Simulation summary

At the r2SCAN level, trigonal Mg$_{2}$PI in P3m1 shows a calculated E$_{g}$^dir of 1.779 eV.